First-principles data

According to HSEsol, MgCd2ZnTe4 [P-42m] has a V/N of 32 Å^3/atom. At the PBEsol level, monoclinic BaSbAs [P2₁/m, #11] (uniaxial strain ∥ [001]: -1%) shows a V/N of 31 Å^3/atom. According to r2SCAN, tetragonal Ta₄VMn₅ [P4/mmm, #123] ((001)-plane biaxial strain: +1%) has a V/N of 14 Å^3/atom. According to rVV10, triclinic C₁₄N₂H₆TeSe [P1, #1] (remark: doubtful: the cell isn't fully relaxed) has a V/N of 12 Å^3/atom.